Simulation summary

Crystal	Space group	Case	Theory	net unpaired spin on all hafnium atoms combined [electrons]	net unpaired spin on all oxygen atoms combined [electrons]
monoclinic HfO2	P21/c	vacancy of O, charge +1, spin 1/2, on the O site with 3 Hf at a mean 2.08 Å, about C1 symmetry	PBEsol on HSE06 geometries	0.64	0.36